formula, space group, system, theory, remark, result
PtCs₂Te₂S, "P1̄, no. 2", -, hybrid DFT (HSE06), -, calculated minimum direct band gap 1.75 eV; calculated band gap including spin-orbit coupling 1.70 eV
B5As4P, R3m, -, HSE06+D3, -, calculated minimum direct band gap 3.35 eV; calculated band gap including spin-orbit coupling 1.73 eV; density 5.00 g/cm^3; energy above the lowest-energy combination of other phases 14 meV per atom
PbS, "Cmcm, no. 63", -, "the study of doping limits (r2SCAN+rVV10, against HSE06's band edges)", -, n-type doping limit below the conduction band minimum -0.04 eV; p-type doping limit relative to the valence band maximum -0.11 eV
PtBa₂O₃, "Immm, no. 71", (110) face, DFT (r2SCAN), may be polar, E_surf 0.7 J/m^2
InCuFe₂Ta₂HfSb₂, "Imm2, no. 44", -, DFT (r2SCAN), -, B0 157 GPa
C49 HfGe₂, -, (131) face, DFT (r2SCAN), -, "r2SCAN E_ads(H₂, molecular) -0.43 eV"
BiW₃Ta₂₆, "P4/mmm, no. 123", -, r2SCAN+rVV10, -, heat of formation 0.0 eV per atom
Sc₂YSbO₇, "Cmcm, no. 63", -, DFT (r2SCAN), -, calculated band-gap energy 4.3 eV
NbTiHgAsS₂, "R3m, no. 160", -, r2SCAN+rVV10, -, heat of formation -1.0 eV per atom
La₅NSe₄, "P1̄, no. 2", (1̄21) face, DFT (r2SCAN), -, E_vac − EF 2.2 eV
Mn₈Si₃Sb₃, "Fmm2, no. 42", -, DFT (r2SCAN), -, cell volume per atom 17 Å³/atom
La₂N₃H₃, "C2/m, no. 12", -, DFT (r2SCAN), -, heat of formation -1.0 eV per atom
Sn₄TiO₁₀, "P1̄, no. 2", -, r2SCANh, -, magnetic moment per atom 0.0 μ_B/atom
MoZrN, "P4/nmm, no. 129", -, r2SCAN+rVV10, -, heat of formation -1.3 eV per atom
In₂MnI₄, "I4̄2m, no. 121", -, r2SCAN+U+rVV10, -, density 4.65 g/cm^3; energy above the lowest-energy combination of other phases 143 meV per atom
ZnBaGeO₄, "P1, no. 1", -, DFT (r2SCAN), -, magnetic moment per atom 0.0 μ_B/atom
NaSrBF₄SO₄, "Pmmn, no. 59", -, "r2SCAN+U, scaled to measurement", "relaxed in a mixed state, so perhaps too high", Mn²⁺ emission energy (r2SCAN+U) 2.50 eV
V₃TlO₈, "P2₁/m, no. 11", -, DFT (r2SCAN), -, surface energy weighted by Wulff facet area fractions 0.25 J/m^2; percentage of total facet area from the dominant form in the equilibrium morphology 45 %; flatness of the equilibrium crystal habit 2.65; elongation of the equilibrium crystal shape 1.01; sphericity Ψ of the equilibrium particle shape 0.79; 5 nm particle formation energy -2.305 eV per atom
Ni₈O₇, "P3̄m1, no. 164", -, DFT (r2SCAN), -, density 6.95 g/cm^3; energy above the lowest-energy combination of other phases 61 meV per atom; crystal binding energy relative to isolated atoms 4.82 eV per atom
InZn₁₁Te₈Se₄, "P1, no. 1", -, hybrid DFT (HSE06), -, calculated band-gap energy 0.8 eV
AlScN₂, "P3m1, no. 156", -, hybrid DFT (HSE06), -, heat of formation -1.6 eV per atom
TiHf₂N, "Immm, no. 71", (010) face, DFT (r2SCAN), -, E_surf 2.0 J/m^2
Zr₆CO, "R32, no. 155", -, DFT (r2SCAN), -, B0 129 GPa
Hf₅Lu₇K₆CsO₂₄, "P1̄, no. 2", -, DFT (r2SCAN), -, magnetic moment per atom 0.0 μ_B/atom